DFT results

At the r²SCAN level, Sr₂Cu₇ (R3̄m) shows a calculated band gap Eg of 0.00 eV. At the r²SCAN level, Pd6Ag5Au (Cmmm) shows a plasma frequency of 6.04 eV, a √⟨v_F²⟩ of 7.56 ×10⁵ m/s, an electrical resistivity times electron MFP of 11.2 ×10⁻¹⁶ Ω m², a minimum plasma frequency of 5.60 eV, a plasma frequency along the direction where it is highest of 6.25 eV and a figure of merit ρλ along the optimal transport axis of 10.0 ×10⁻¹⁶ Ω m². According to r2SCAN+rVV10, Ca(SCN)₂·4H₂O (P3₂21) has an average volume of calcium atoms by Bader partitioning of 11.9 Å3, an average volume of carbon atoms by Bader partitioning of 10.5 Å3, an average volume of oxygen atoms by Bader partitioning of 17.1 Å3, an average volume of nitrogen atoms by Bader partitioning of 19.8 Å3, an average volume of hydrogen atoms by Bader partitioning of 2.3 Å3 and an average volume of sulfur atoms by Bader partitioning of 29.1 Å3. At the r²SCAN level, MnPd₇Bi₂As₂ (I4/mmm) shows a Fermi-level density of states g(EF) in the presence of SOC of 0.41 per eV per atom. At the r²SCAN level, K₄Er₃InO₈ (R3̄m) shows a CBM effective mass of 0.40 m_e. At the r²SCAN level, gallium orthoniobate (I4₁md) shows a bulk/shear modulus ratio of 2.28, a vl of 7.81 km/s, a sound velocity vT (shear mode) of 4.11 km/s, an average sound speed v_avg of 4.59 km/s, a Debye temperature TD of 617 K and a theoretical minimum κL of 1.8 W m-1 K-1. At the r2SCAN+rVV10 level, the 119Sn Mössbauer spectrum of Cs₃SnCl₇ (P4/mbm) shows an isomer shift (IS) at the Sn site relative to CaSnO₃ or SnO₂ of 0.65 mm/s, a Sn quadrupole splitting of 0.23 mm/s, a Vzz at the Sn nucleus of -2.68 ×10²¹ V/m² and an electric field gradient asymmetry η at the tin nucleus of 0.37. At the r²SCAN level, BiMgTeO₆ (P3̄1c) shows a magnitude of the O quadrupole coupling constant of 7.86 MHz and a highest zero-field quadrupole resonance frequency of the O nuclei of 2.18 MHz. According to r2SCAN+rVV10, Zn2In2Se5 (R3m) has a Se 4p-band center vs. VBM (occupied states) of -3.19 eV. According to r²SCAN, GdTb(PO₄)₂ (I4̄m2) has an in-plane (ab) hole effective mass of 2.6 m_e and a hole mass parallel to the c-axis of 8.2 m_e. According to r2SCAN shifted to the HSE06 gap + spin-orbit coupling, BaAc₂PtO₅ (P4/mbm) has a refractive index extrapolated to infinite wavelength of 2.18, a high-frequency relative permittivity of 4.75, a real part of the complex refractive index at 589 nm of 2.25, a birefringence Δn at long wavelengths of 0.014, a 589 nm birefringence of 0.012 and an Abbe number (νd) of 24. At the r²SCAN level, SrAg₂F₈ (I422) shows an average volume of silver atoms by Bader partitioning of 14.2 Å3, an average volume of strontium atoms by Bader partitioning of 16.5 Å3 and an average volume of fluorine atoms by Bader partitioning of 15.5 Å3.